DFT results

clean (0001) surface of ruthenium, reaction [C6H6N]* + Ru(C6H6)(chd) → [C6H6N]Ru(C6H6)* + chd (Ru(C6H6)(chd) = (benzene)(1,3-cyclohexadiene)ruthenium) at a full inhibitor layer of aniline (bound by aniline → C6H6N* + ½ H2; 1.9 per nm²), A = 1.57 nm², P = 10 Pa by transition-state theory on rev-vdW-DF2//r2SCAN+rVV10 (remark: not checked against measurements; from a constrained structure, not a true saddle; the true top may be higher; with estimated vibrations) => log10 of the rate constant of the reaction from the adsorbed state in s⁻¹ (250 °C) -0.2
clean (110) surface of molybdenum, reaction EtSH → C2H5S* + H* (by C-H scission; EtSH = ethanethiol), A = 1.12 nm², P = 10 Pa by transition-state theory on optB88-vdW//r2SCAN+rVV10 (remark: r2SCAN+rVV10 missed its lab check on sticking probabilities; with estimated vibrations) => log10 of the rate constant of the reaction from the adsorbed state in s⁻¹ (250 °C) 6.3
a-SiO2 (4.1 OH/nm²), reaction [C4H10O2Si]H* + HfCl4 → [C4H10O2Si]HfCl3* + HCl at a full inhibitor layer of butyltrihydroxysilane (bound by Si(nBu)(OH)3 + H* → SiC4H11O2* + H2O; 2.8 per nm²), less one molecule per cell,, A = 1.45 nm², P = 10 Pa by transition-state theory on HSE06-D3(BJ)//r2SCAN+rVV10 (remark: not checked against measurements; one patch of a glass that a learned potential made; the slab has a lower form; with estimated vibrations) => log10 of the rate constant of the reaction from the adsorbed state in s⁻¹ (250 °C) 5.4
amorphous HfO2 with 6.7 OH per nm², reaction O-[C4H12NSi]* + Hf(OtBu)4 → O-Hf(OtBu)3* + [C4H12NSi]OtBu (Hf(OtBu)4 = tetrakis(tert-butoxo)hafnium) at a full inhibitor layer of bis(dimethylamino)dimethylsilane (bound by SiMe2(NMe2)2 + H* → SiC4H12N* + C2H7N; 1.7 per nm²), less one molecule per cell,, 1.19 nm² cell, gas at 10 Pa by transition-state theory on rev-vdW-DF2//r2SCAN+rVV10 (remark: not checked against measurements; crowded by its periodic images; from a constrained structure, not a true saddle; one patch of a glass that a learned potential made; with estimated vibrations) => log10 of the rate constant of the reaction from the adsorbed state in s⁻¹ (250 °C) -3.3
a-Al2O3 (7.2 OH/nm²), reaction O-H* + Hf(NMe2)4 → O-Hf(NMe2)3* + HNMe2 (Hf(NMe2)4 = tetrakis(dimethylamido)hafnium) at a full inhibitor layer of ethanol (bound by EtOH + OH* → C2H5O* + H2O; 5.4 per nm²), A = 1.11 nm², P = 10 Pa by transition-state theory on rev-vdW-DF2//r2SCAN+rVV10 (remark: not checked against measurements; a surface atom is drawn up, over an unknown barrier; from a constrained structure, not a true saddle; one patch of a glass that a learned potential made; the slab has a lower form; the top may be a constrained point on the way into the layer; with estimated vibrations) => log10 of the rate constant of the reaction from the adsorbed state in s⁻¹ (250 °C) -4.4
β-Si3N4(0001) with 6.0 OH and 6.0 NH per nm², carrying the product of O-H* + MoOF4 → O-MoOF3* + HF, reaction MoOF3* + H2 → MoHF3(OH)*, A = 1.50 nm², P = 10 Pa by transition-state theory on rev-vdW-DF2//r2SCAN+rVV10 (remark: not checked against measurements; the precursor's own reaction is doubtful; the slab has a lower form; with estimated vibrations) => log10 of the rate constant of the reaction from the adsorbed state in s⁻¹ (250 °C) -9.6
clean (110) surface of tungsten, reaction [C2H6N]* + HfCpCl3 → Cl* + [C2H6N]Hf(C5H5)Cl2 (HfCpCl3 = trichloro(cyclopentadienyl)hafnium) at a full inhibitor layer of bis(dimethylamino)dimethylsilane (bound by SiMe2(NMe2)2 → SiC4H12N* + C2H6N*; 1.3 per nm²), A = 1.48 nm², P = 10 Pa by transition-state theory on rev-vdW-DF2//r2SCAN+rVV10 (remark: not checked against measurements; a higher saddle may lie on the way; from a constrained structure, not a true saddle; the top may be a constrained point on the way into the layer; with estimated vibrations) => log10 of the rate constant of the reaction from the adsorbed state in s⁻¹ (250 °C) -6.1
clean (111) surface of copper, reaction Hf(OtBu)4 → Hf(OtBu)3* + OtBu* (Hf(OtBu)4 = tetrakis(tert-butoxo)hafnium) at a full inhibitor layer of butanethiol (bound by BuSH → C4H9S* + ½ H2; 6.1 per nm²), less one molecule per cell,, A = 1.48 nm², P = 10 Pa by transition-state theory on rev-vdW-DF2//r2SCAN+rVV10 (remark: not checked against measurements; a surface atom is drawn up, over an unknown barrier; from a constrained structure, not a true saddle; with estimated vibrations) => log10 of the rate constant of the reaction from the adsorbed state in s⁻¹ (250 °C) -30.8